Task: estimate the DFT (PBEsol) result for PdSnF6 (palladium tin fluoride) (R-3) (-0.75% biaxial strain in the (0001) plane).
Answer: theoretical electronic band gap 0.00 eV

Task: estimate the DFT (r2SCAN) result for Ba2ScAuO6 (barium scandium gold oxide) (Fm-3m).
Answer: lattice parameter along the a axis 8.188 angstrom, ρ 7.411 g/cm³ and average nearest-neighbor distance 2.192 angstrom

Task: estimate the DFT (LDA) result for YAgSn2S4 (P2/m) (+1% uniaxial strain along [001]).
Answer: volume 21.7 Å³/atom

Q: What does GAM give for CdGaPSe (R3m)?
A: The formation enthalpy is -0.34 eV atom⁻¹.

Task: estimate the GFN1-xTB (tight binding) result for GeSi7 (Cm) (-2.4% biaxial strain in the (001) plane, other dimensions held).
Answer: energy relative to the unstrained structure 16.99 meV per atom and half-trace of the in-plane stress tensor (compression negative) -5.410 GPa

Q: What does PET-OMat-S (machine-learned potential) give for TiVInC (titanium vanadium indium carbide) (P63mc)?
A: The Voigt–Reuss–Hill shear modulus is 89.87 GPa, the isotropic Young's modulus in the Voigt–Reuss–Hill (VRH) scheme is 219.1 GPa, the elastic constant C11 is 253.1 GPa, the elastic constant C12 is 68.64 GPa, the elastic constant C13 is 71.76 GPa and the elastic constant C33 is 239.2 GPa.

Q: What does TASK give for MgWO4 (Cmcm) (remark: doubtful)?
A: The conduction-band effective mass is 5.83 mₑ.

Q: What does hybrid DFT (HSE06) give for BaFe2C2 (barium iron carbide) (I4/mmm) (+3% biaxial strain in the (001) plane, other dimensions held) (remark: without LO-TO splitting)?
A: The highest optical phonon frequency at Γ is 572 cm^-1.

Q: What does DFT (PBEsol) give for intermetallic LaSc3 (Cmmm)?
A: The volume is 25.6 Å³/atom.

Q: What does DFT (r2SCAN) give for SnGeO4 (I-4m2) (at 15 GPa)?
A: The theoretical Eg^dir is 3.487 eV.

Task: estimate the hybrid DFT (HSE06) result for Zn2PbSeS3 (Cm).
Answer: volume 24.3 Å³/atom

Task: estimate the hybrid DFT (HSE06) result for ZnMnF6 (zinc manganese fluoride) (R-3) (on the lattice of ZnIrF6).
Answer: theoretical electronic band gap 4.71 eV

Q: What does BEEF-vdW give for intermetallic Ni2In (Fd-3m)?
A: The softest optical mode frequency at q = 0 (negative if unstable) is 74.20 cm^-1.

Task: estimate the vdW-DF3-opt1 result for intermetallic Ca2ZnGa (Fm-3m) (on the lattice of Ca2AuGa) (remark: without LO-TO splitting).
Answer: highest optical phonon frequency at Γ 198 cm^-1

Q: What does hybrid DFT (HSE06) give for AlB2-type CaSi2 (at 2.5 GPa)?
A: The electronic DOS in a window of about ±0.2 eV centered on the Fermi energy is 0.456 states/eV per atom and the Fermi velocity averaged over the Fermi surface is 6.816 10⁵ m/s.

Task: estimate the DFT (r2SCAN) result for SnSi5 (tin silicide) (P3m1) (+3% biaxial strain in the (0001) plane, other dimensions held).
Answer: average nearest-neighbor distance 2.417 angstrom, shortest Si–neighbor distance in the first coordination shell 2.361 angstrom and maximum first-shell Si–neighbour separation r_max 2.626 angstrom